Calculated properties

When Sr₂ZrSnO₆ (P2₁/c, No. 14) is calculated with r²SCAN, the rms vibrational amplitude of Sn in the a direction at 298 K is 0.052 Å, the u_rms(Sn) along b at 298 K is 0.052 Å, the rms displacement of Sn along c at 298 K is 0.052 Å, the rms vibrational amplitude of O in the a direction at 298 K is 0.085 Å, the u_rms(O) along b at 298 K is 0.090 Å and the rms displacement of O along c at 298 K is 0.086 Å. When Gd₂SiO₄Te (Pbcm, No. 57) is calculated with r²SCAN, the rms vibrational amplitude of Gd in the a direction at 298 K is 0.069 Å, the u_rms(Gd) along b at 298 K is 0.077 Å, the rms displacement of Gd along c at 298 K is 0.087 Å, the rms vibrational amplitude of Si in the a direction at 298 K is 0.060 Å, the u_rms(Si) along b at 298 K is 0.066 Å and the rms displacement of Si along c at 298 K is 0.064 Å. When Rb2BeF4 (Pnma) is calculated with r²SCAN, the rms vibrational amplitude of F in the a direction at 298 K is 0.142 Å, the u_rms(F) along b at 298 K is 0.155 Å and the rms displacement of F along c at 298 K is 0.153 Å. When C8H8Cl2N4Zn (Ccce) is calculated with r2SCAN+rVV10, the rms vibrational amplitude of Zn in the a direction at 298 K is 0.111 Å, the u_rms(Zn) along b at 298 K is 0.146 Å, the rms displacement of Zn along c at 298 K is 0.113 Å, the rms vibrational amplitude of C in the a direction at 298 K is 0.138 Å, the u_rms(C) along b at 298 K is 0.167 Å and the rms displacement of C along c at 298 K is 0.140 Å. We ran r²SCAN on Ag₂Mn₂GeS₆ (C2/m, No. 12) and found that its rms vibrational amplitude of Ag in the a direction at 298 K is 0.199 Å, its u_rms(Ag) along b at 298 K is 0.242 Å, its rms displacement of Ag along c at 298 K is 0.115 Å, its rms vibrational amplitude of Mn in the a direction at 298 K is 0.108 Å, its u_rms(Mn) along b at 298 K is 0.085 Å and its rms displacement of Mn along c at 298 K is 0.123 Å. When NiSeO3 (Pnma) is calculated with r2SCAN+U, the rms vibrational amplitude of O in the a direction at 298 K is 0.083 Å, the u_rms(O) along b at 298 K is 0.077 Å and the rms displacement of O along c at 298 K is 0.076 Å. When MgMo₂O₅ (Cmcm, No. 63) is calculated with r2SCAN+U, the rms vibrational amplitude of O in the a direction at 298 K is 0.095 Å, the u_rms(O) along b at 298 K is 0.078 Å and the rms displacement of O along c at 298 K is 0.086 Å. When PbFeGe3O7(OH)2·H2O (P21/m) is calculated with r2SCAN+U, the rms vibrational amplitude of Pb in the a direction at 298 K is 0.107 Å, the u_rms(Pb) along b at 298 K is 0.100 Å, the rms displacement of Pb along c at 298 K is 0.097 Å, the rms vibrational amplitude of Fe in the a direction at 298 K is 0.079 Å, the u_rms(Fe) along b at 298 K is 0.085 Å and the rms displacement of Fe along c at 298 K is 0.079 Å. When K2LiCdCl5 (Cmc21) is calculated with r2SCAN+rVV10, the rms vibrational amplitude of Cd in the a direction at 298 K is 0.124 Å, the u_rms(Cd) along b at 298 K is 0.141 Å, the rms displacement of Cd along c at 298 K is 0.157 Å, the rms vibrational amplitude of Cl in the a direction at 298 K is 0.143 Å, the u_rms(Cl) along b at 298 K is 0.148 Å and the rms displacement of Cl along c at 298 K is 0.161 Å. We ran r²SCAN on Zr2FePdBi2 (I-42d) and found that its rms displacement of Bi along c at 298 K is 0.070 Å and its 298 K rms displacement ⟨u_⊥c²⟩^(1/2) of bismuth atoms is 0.071 Å. When CsBeCl₃ (C2/m, No. 12) is calculated with r2SCAN+rVV10, the rms vibrational amplitude of Cs in the a direction at 298 K is 0.167 Å, the u_rms(Cs) along b at 298 K is 0.172 Å, the rms displacement of Cs along c at 298 K is 0.163 Å, the rms vibrational amplitude of Be in the a direction at 298 K is 0.154 Å, the u_rms(Be) along b at 298 K is 0.137 Å and the rms displacement of Be along c at 298 K is 0.160 Å. When La₂CoInO₆ (P2₁/c, No. 14) is calculated with r2SCAN+U, the rms vibrational amplitude of In in the a direction at 298 K is 0.060 Å, the u_rms(In) along b at 298 K is 0.060 Å, the rms displacement of In along c at 298 K is 0.062 Å, the rms vibrational amplitude of O in the a direction at 298 K is 0.081 Å, the u_rms(O) along b at 298 K is 0.086 Å and the rms displacement of O along c at 298 K is 0.082 Å.